Simulation summary

Cu4PtNi2Al (space group R-3m) (at 12 GPa) was studied in DFT (PBEsol), where its computed band gap equals 0.00 eV.

Within DFT (PBE), TaNiAl2 (space group I-4m2) (-4.5% uniaxial strain along [001]) is found to have a computed band gap of 0.00 eV.